When Ta substituting for Ti in TiS (P63/mmc) (1 in 18) is calculated with r²SCAN+SOC, the energy of substitution is 1.43 eV. When Sb substituting for Te (site 4 of 5) in Pt5S2Se3Te5 (P3m1) (1 in 15) is calculated with HSE06+D3(BJ), the average DOS within approximately ±0.4 eV of the Fermi level is 0.207 states/eV per atom. We ran HSE12 on Ba2MgAl2As4 (C2/m) and found that its calculated bandgap is 1.09 eV. When MnRuScSi2(100) surface (No. 119) (film 7.7 angstroms in thickness) is calculated with r²SCAN+rVV10, the workfunction is 4.43 eV. When a neutral W-site vacancy (v_W) (site 3 of 4) in V5W11 (No. 123) (32-atom simulation cell) is calculated with HSE06, the average DOS within approximately ±0.4 eV of the Fermi level is 0.518 states/eV per atom. When O substituting for B (OB) in AlB2-type B2Yb (1 out of 36) is calculated with r2SCAN (remark: doubtful), the average DOS within approximately ±0.4 eV of the Fermi level is 3.054 states/eV per atom. We ran WC on AuCuMn2Zr12 (No. 65) (remark: doubtful: it includes the strain energy of another functional's geometry) and found that its enthalpy of mixing ΔH_mix from the Cmmm end members Zr6MnAu and Zr6MnCu is 4.656 meV per atom. When CoNi3Si4Zr4 (No. 6) is calculated with PET-OMat-S (machine-learned potential), the volume is 15.0 Å³ per atom. We ran PBEsol on Sc2Ti2Ir3 (C2/m) and found that its volume is 17.1 Å³ per atom. We ran PBEsol on Ga2GeSe (No. 122) and found that its bulk modulus B is 59 GPa. When In2Rh3Ti (No. 123) is calculated with PBEsol, the average DOS within approximately ±0.4 eV of the Fermi level is 0.563 states/eV per atom, the modulus of rigidity (Hill average) is 62.72 GPa, the VRH Young's modulus is 168.7 GPa, the C11 is 266.2 GPa, the C12 is 122.1 GPa and the C13 is 161.7 GPa. When a neutral As-site vacancy (VAs) in AlAsB3P3 (No. 6) (pure-element reservoirs, 32-atom supercell) is calculated with N12 (remark: doubtful: it includes the strain energy of another functional's geometry), the formation energy is 3.20 eV.